Compound	System	Theory	Bader charge of the Pt atom in charge state +6 [e]	Bader charge of the Pt atom in charge state +3 [e]	Bader charge of the Pt atom in charge state +2 [e]	Bader charge of the Pt atom in charge state 0 [e]	Bader charge of the Pt atom in charge state -2 [e]
fluorite ceric oxide	Pt incorporated on the Ce sublattice	r2SCAN	2.00	1.85	1.68	1.62	0.94